Simulation summary

CaGe2S5 (Fd-3m) was studied in r2SCAN+rVV10, where its calculated Kane energy E_P of the lowest direct interband transition equals 0.00 eV. Within r²SCAN, Li2B2S5 (Cmcm) is found to have a calculated Kane energy E_P of the lowest direct interband transition of 0.00 eV. Within r²SCAN, Al2CaSe4 (I422) is found to have a calculated Kane energy E_P of the lowest direct interband transition of 0.04 eV. La6PtBr10 (P-1) was studied in r2SCAN+rVV10, where its calculated Kane energy E_P of the lowest direct interband transition equals 0.13 eV. Ca4AsCl5 (Cmmm) was studied in r²SCAN, where its calculated Kane energy E_P of the lowest direct interband transition equals 0.00 eV. Within r²SCAN, MoCdMg2O6 (R3) is found to have a calculated Kane energy E_P of the lowest direct interband transition of 0.05 eV. Within r2SCAN+rVV10, SnIn2MgP4 (I-4) is found to have a calculated Kane energy E_P of the lowest direct interband transition of 6.07 eV and a calculated absorption onset relative to the band gap of 0.08 eV. Si4OCl4 (Pm) was studied in r2SCAN+D4, where its calculated Kane energy E_P of the lowest direct interband transition equals 0.00 eV.